DFT results

HSE gives Ta(i) in rutile germanium dioxide (minimum-energy geometry along the jump path) (remark: a rival form or path lies close; not checked against measurements) a relaxation volume ΔV_rel of the +3 charge state, Fermi energy at the valence band edge of 32.5 Å³ and a relaxation volume for q = +3, E_F at the CBM of 57.8 Å³.
DD-r2SCAN predicts that N(O)–Hf(Al) in alpha-alumina [R-3c] (lowest-energy configuration for each charge state) (remark: not checked against measurements) has a relaxation volume ΔV_rel of the +1 charge state, Fermi energy at the valence band edge of 12.3 Å³ and a relaxation volume for q = +1, E_F at the CBM of 20.3 Å³.
HSE gives F(i)–Nb(Hf) in monoclinic hafnium oxide (lowest-energy configuration for each charge state) (remark: not checked against measurements) a relaxation volume ΔV_rel of the -1 charge state, Fermi energy at the valence band edge of 1.3 Å³ and a relaxation volume for q = -1, E_F at the CBM of 1.2 Å³.
r²SCAN predicts that V(C)–Ga(Si) in 4H-silicon carbide [P63mc] (lowest-energy configuration for each charge state) (remark: not checked against measurements) has a relaxation volume ΔV_rel of the +1 charge state, Fermi energy at the valence band edge of 2.2 Å³, a relaxation volume for q = +1, E_F at the CBM of 2.5 Å³, a rate of change of the formation energy with equibiaxial tensile strain in (001), charge +1, Fermi level at the top of the valence band of -67 meV/%, a strain derivative of the defect formation energy for uniaxial stress along [100] (tensile strain positive), charge state +1, E_F at the VBM, minimum over defect orientations of -44 meV/% and a strain coefficient of the formation energy (tension positive) for uniaxial loading along [100] with free lateral relaxation, most positive over orientations, charge +1, Fermi level at E_V of -19 meV/%.
HSE gives Sc on Al's site next to a vacancy of N in wurtzite AlN [P63mc] (in its lowest form at each charge) (remark: not checked against measurements) a relaxation volume ΔV_rel of the +1 charge state, Fermi energy at the valence band edge of 4.5 Å³, a relaxation volume for q = +1, E_F at the CBM of 11.5 Å³, a rate of change of the formation energy with equibiaxial tensile strain in (001), charge +1, Fermi level at the top of the valence band of -48 meV/%, a strain derivative of the defect formation energy for uniaxial stress along [100] (tensile strain positive), charge state +1, E_F at the VBM, minimum over defect orientations of -27 meV/% and a strain coefficient of the formation energy (tension positive) for uniaxial loading along [100] with free lateral relaxation, most positive over orientations, charge +1, Fermi level at E_V of 4 meV/%.
r²SCAN predicts that Mg on Ga's site next to S on O's site in β-Ga2O3 [C2/m] (in its lowest form at each charge) (remark: not checked against measurements) has a relaxation volume ΔV_rel of the +1 charge state, Fermi energy at the valence band edge of 12.2 Å³, a relaxation volume for q = +1, E_F at the CBM of 19.4 Å³, a rate of change of the formation energy with equibiaxial tensile strain in (001), charge +1, Fermi level at the top of the valence band of -134 meV/% and a first derivative of the defect formation energy with respect to tensile strain, [100] uniaxial stress, q = +1, Fermi level pinned at the top of the valence band of 14 meV/%.
r²SCAN gives O(i)–Hf(In) in cubic indium oxide (lowest-energy configuration for each charge state) (remark: the pair may not be bound; not checked against measurements) a relaxation volume ΔV_rel of the +2 charge state, Fermi energy at the valence band edge of 8.9 Å³ and a relaxation volume for q = +2, E_F at the CBM of 19.7 Å³.
DD-r2SCAN predicts that Mo(In) in zinc-blende indium phosphide [F-43m] (lowest-energy configuration for each charge state) (remark: the spin is unsure) has a V_rel (q = 0) of -9.8 Å³, a strain derivative of the formation energy in charge state 0 under tensile biaxial strain in the (001) plane of 40 meV/% and a formation energy change per unit tensile strain under [110] uniaxial stress, defect charge 0 of 20 meV/%.